Computed values

PBEsol predicts that TiMoGeC3 (P3m1, #156) (ε_biax = -1.6% in the (0001) plane) (remark: without LO-TO splitting) has a highest-frequency Γ mode without LO–TO splitting of 790 cm^-1.
CHGNet 0.3.0 (machine-learned potential) predicts that Nb3CuAu2Zn6 (Cmmm, #65) (uniaxial strain ε = -3.6% along [010]) (remark: without LO-TO splitting) has a highest-frequency Γ mode without LO–TO splitting of 181 cm^-1.
PBEsol predicts that AgCu2VSe4 (P-42m) (remark: without LO-TO splitting) has a highest-frequency Γ mode without LO–TO splitting of 338 cm^-1.
r2SCAN gives Al3Ni2 (Immm) (+2% biaxial strain in the (100) plane, other dimensions held) (remark: without LO-TO splitting) a highest-frequency Γ mode without LO–TO splitting of 344 cm^-1.
HSE06 predicts that stannic selenide (Pa-3, #205) (remark: without LO-TO splitting) has a highest-frequency Γ mode without LO–TO splitting of 273 cm^-1.
PBEsol gives AgCuCdSnSeS3 (P1) (+3% biaxial strain in the (010) plane, other dimensions held) (remark: without LO-TO splitting) a highest-frequency Γ mode without LO–TO splitting of 283 cm^-1.
PBEsol predicts that Cu2InScO4 (C2/m, #12) (remark: without LO-TO splitting) has a highest-frequency Γ mode without LO–TO splitting of 676 cm^-1.
r2SCAN gives Hg3ZnS2Te2 (Pmm2, #25) (+2.4% biaxial (001) strain at constant perpendicular cell length) (remark: without LO-TO splitting) a highest-frequency Γ mode without LO–TO splitting of 235 cm^-1.
HSE06+D3(BJ) gives Al2B (P-3m1) (remark: without LO-TO splitting) a highest-frequency Γ mode without LO–TO splitting of 644 cm^-1.
PBEsol gives TiV2MoO6 (R3, #146) (ε_biax = -2.4% in the (11-20) plane) (remark: without LO-TO splitting) a highest-frequency Γ mode without LO–TO splitting of 663 cm^-1.
PBEsol gives Ba2Au (I4/mmm, #139) (remark: without LO-TO splitting) a highest-frequency Γ mode without LO–TO splitting of 103 cm^-1.
r2SCAN gives AgAuSn2 (P4/mmm, #123) (remark: without LO-TO splitting) a highest-frequency Γ mode without LO–TO splitting of 104 cm^-1.
SevenNet-0 (machine-learned potential) predicts that IrPS (P213, #198) (uniaxial strain ε = +2.4% along [001]) (remark: without LO-TO splitting) has a highest-frequency Γ mode without LO–TO splitting of 359 cm^-1.
HSE06 gives manganese tetraboride (Pnnm, #58) (remark: without LO-TO splitting) a highest-frequency Γ mode without LO–TO splitting of 994 cm^-1.
SevenNet-l3i5 (machine-learned potential) gives BaCu2Te2 (P-3m1, #164) (in the SrCu2Te2 lattice) (remark: without LO-TO splitting) a highest-frequency Γ mode without LO–TO splitting of 152 cm^-1.
SevenNet-0 (machine-learned potential) predicts that LaAg2GeSi (I4mm) (+2.4% biaxial strain in the (001) plane, other dimensions held) (remark: without LO-TO splitting) has a highest-frequency Γ mode without LO–TO splitting of 302 cm^-1.